We ran LDA against the same mixture on Ag5CaP (P4/nmm) (compare: mixture) and found that its formation energy with respect to competing phases (LDA) is 52 meV per atom.
When Mg2LiNaCl6 (R3) (compare: mixture) is calculated with LDA against the same mixture, the formation energy with respect to competing phases (LDA) is 27 meV per atom.
We ran LDA against the same mixture on Sn3Ba (P6_3/mmc) (compare: mixture) and found that its formation energy with respect to competing phases (LDA) is -46 meV per atom.
When Be2CuBS4 (I-4) (compare: mixture) is calculated with LDA against the same mixture, the formation energy with respect to competing phases (LDA) is 34 meV per atom.
When TaK2SbO6 (Fm-3m) (compare: mixture) is calculated with LDA against the same mixture, the formation energy with respect to competing phases (LDA) is -1 meV per atom.
When NiLaSb (P6_3/mmc) (compare: mixture) is calculated with LDA against the same mixture, the formation energy with respect to competing phases (LDA) is -48 meV per atom.
When AlCo2Ge2 (P-3m1) (compare: mixture) is calculated with LDA against the same mixture, the formation energy with respect to competing phases (LDA) is -5 meV per atom.
We ran LDA against the same mixture on YGeI (P-3m1) (compare: mixture) and found that its formation energy with respect to competing phases (LDA) is 29 meV per atom.
When Li5Mg3Pd5Ge5 (R3m) (compare: mixture) is calculated with LDA against the same mixture, the formation energy with respect to competing phases (LDA) is 33 meV per atom.
We ran LDA against the same mixture on Ga2GeO5 (C2/m) (compare: mixture) and found that its formation energy with respect to competing phases (LDA) is 36 meV per atom.
We ran LDA against the same mixture on CoWB (Pnma) (compare: mixture) and found that its formation energy with respect to competing phases (LDA) is -79 meV per atom.
When AlTc2Si2 (I4/mmm) (compare: mixture) is calculated with LDA against the same mixture, the formation energy with respect to competing phases (LDA) is 1 meV per atom.
We ran LDA against the same mixture on C15 Be2Cu (compare: mixture) and found that its formation energy with respect to competing phases (LDA) is -29 meV per atom.
When dilithium nickel tetrafluoride (I4/mmm) (compare: mixture) is calculated with LDA against the same mixture, the formation energy with respect to competing phases (LDA) is 30 meV per atom.
We ran LDA against the same mixture on AuBa2Li6 (P4mm) (compare: mixture) and found that its formation energy with respect to competing phases (LDA) is 35 meV per atom.
We ran LDA against the same mixture on cubic perovskite NiCaH3 (compare: mixture) and found that its formation energy with respect to competing phases (LDA) is -51 meV per atom.
When Y5PdTe4 (R-3m) (compare: mixture) is calculated with LDA against the same mixture, the formation energy with respect to competing phases (LDA) is 59 meV per atom.
When potassium bromate (R3m) (compare: mixture) is calculated with LDA against the same mixture, the formation energy with respect to competing phases (LDA) is -3 meV per atom.
We ran LDA against the same mixture on CuGe2P2 (I4_1/amd) (compare: mixture) and found that its formation energy with respect to competing phases (LDA) is 48 meV per atom.
We ran LDA against the same mixture on SnCs2GeBr6 (P2_1/m) (compare: mixture) and found that its formation energy with respect to competing phases (LDA) is -6 meV per atom.
We ran LDA against the same mixture on SrTl3 (Pm-3m) (compare: mixture) and found that its formation energy with respect to competing phases (LDA) is 12 meV per atom.